monoclinic Sn3NbS2Se6 (P2/m, No. 10) by PBEsol+DMFT -> highest long-lived on-site d-electron moment in the paramagnetic (PM) phase 0.207 μB, max. instantaneous d moment 1.688 μB, mass enhancement m*/m 1.124
TaMnNiRh (I-4m2), on the lattice of TaMnIrRh by PBEsol+DMFT -> highest long-lived on-site d-electron moment in the paramagnetic (PM) phase 3.195 μB, max. instantaneous d moment 3.435 μB
trigonal CrLiRb2I6 (P-3m1, No. 164), (0001) in-plane biaxial strain of -1.5% by PBEsol+DMFT -> highest long-lived on-site d-electron moment in the paramagnetic (PM) phase 3.328 μB, max. instantaneous d moment 3.514 μB
rhombohedral WNb2HfC3 (R3m, No. 160) by PBEsol+DMFT -> highest long-lived on-site d-electron moment in the paramagnetic (PM) phase 0.100 μB, max. instantaneous d moment 1.685 μB, mass enhancement m*/m 1.042
tetragonal Pt2MnSc (P4/mmm, No. 123) by PBEsol+DMFT -> highest long-lived on-site d-electron moment in the paramagnetic (PM) phase 3.653 μB, max. instantaneous d moment 3.783 μB
ZrCo7 (P-6m2) by PBEsol+DMFT -> highest long-lived on-site d-electron moment in the paramagnetic (PM) phase 0.607 μB, max. instantaneous d moment 1.598 μB, mass enhancement m*/m 1.807
tetragonal Pd9Mn7 (I4/mmm, No. 139), (110) in-plane biaxial strain of -1.2% by PBEsol+DMFT (remark: not the ground state) -> highest long-lived on-site d-electron moment in the paramagnetic (PM) phase 4.004 μB, max. instantaneous d moment 4.087 μB
monoclinic VW2S3Se3 (Cm, No. 8), (100) in-plane biaxial strain of -1.5% by PBEsol+DMFT -> highest long-lived on-site d-electron moment in the paramagnetic (PM) phase 0.341 μB, max. instantaneous d moment 1.814 μB, mass enhancement m*/m 1.230
rhombohedral RuAg2Br6 (R-3, No. 148) by PBEsol+DMFT -> highest long-lived on-site d-electron moment in the paramagnetic (PM) phase 1.610 μB, max. instantaneous d moment 2.057 μB
Nb2WReS8 (Pmm2) by PBEsol+DMFT -> highest long-lived on-site d-electron moment in the paramagnetic (PM) phase 0.197 μB, max. instantaneous d moment 1.690 μB, mass enhancement m*/m 1.102
tetragonal CoYC (P42/mmc, No. 131) by PBEsol+DMFT -> highest long-lived on-site d-electron moment in the paramagnetic (PM) phase 0.690 μB, max. instantaneous d moment 1.548 μB, mass enhancement m*/m 2.302
tetragonal CoVBaP2 (I-4m2, No. 119), at 3 GPa by PBEsol+DMFT -> highest long-lived on-site d-electron moment in the paramagnetic (PM) phase 0.612 μB, max. instantaneous d moment 1.953 μB, mass enhancement m*/m 1.571
trigonal Al2Co8MoW (P3m1, No. 156) by PBEsol+DMFT -> highest long-lived on-site d-electron moment in the paramagnetic (PM) phase 0.374 μB, max. instantaneous d moment 1.784 μB, mass enhancement m*/m 1.486
HfZnMn (I4mm) by PBEsol+DMFT -> highest long-lived on-site d-electron moment in the paramagnetic (PM) phase 1.605 μB, max. instantaneous d moment 2.450 μB, mass enhancement m*/m 2.695
tetragonal CoZrLiSi (P4/nmm, No. 129) by PBEsol+DMFT -> highest long-lived on-site d-electron moment in the paramagnetic (PM) phase 0.420 μB, max. instantaneous d moment 1.425 μB, mass enhancement m*/m 1.757
orthorhombic PdPtSb4 (Imma, No. 74) by PBEsol+DMFT -> highest long-lived on-site d-electron moment in the paramagnetic (PM) phase 0.018 μB, max. instantaneous d moment 0.730 μB, mass enhancement m*/m 1.005
Mn2Cu3Ge (P63/mmc) by PBEsol+DMFT (remark: not the ground state) -> highest long-lived on-site d-electron moment in the paramagnetic (PM) phase 3.697 μB, max. instantaneous d moment 3.806 μB
orthorhombic Co7Ge (Pmm2, No. 25) by PBEsol+DMFT -> highest long-lived on-site d-electron moment in the paramagnetic (PM) phase 0.668 μB, max. instantaneous d moment 1.600 μB, mass enhancement m*/m 1.946
cubic Ga4Mn4WCr3Mo4 (P-43m, No. 215) by PBEsol+DMFT -> highest long-lived on-site d-electron moment in the paramagnetic (PM) phase 1.280 μB, max. instantaneous d moment 2.352 μB, mass enhancement m*/m 2.161
orthorhombic Ni5Co (Cmmm, No. 65) by PBEsol+DMFT -> highest long-lived on-site d-electron moment in the paramagnetic (PM) phase 1.321 μB, max. instantaneous d moment 1.764 μB, mass enhancement m*/m 2.567
orthorhombic Ag3Rh5 (Pmm2, No. 25), lattice fixed to that of Co5Ag3 by PBEsol+DMFT -> highest long-lived on-site d-electron moment in the paramagnetic (PM) phase 0.196 μB, max. instantaneous d moment 1.298 μB, mass enhancement m*/m 1.256
Fe6GaSi (P-6m2) by PBEsol+DMFT -> highest long-lived on-site d-electron moment in the paramagnetic (PM) phase 1.484 μB, max. instantaneous d moment 2.195 μB, mass enhancement m*/m 3.707
cubic Tl2Ti6O (Fm-3m, No. 225) by PBEsol+DMFT -> highest long-lived on-site d-electron moment in the paramagnetic (PM) phase 0.245 μB, max. instantaneous d moment 1.675 μB
cubic Ni7ScO12 (Im-3, No. 204) by PBEsol+DMFT -> highest long-lived on-site d-electron moment in the paramagnetic (PM) phase 1.121 μB, max. instantaneous d moment 1.437 μB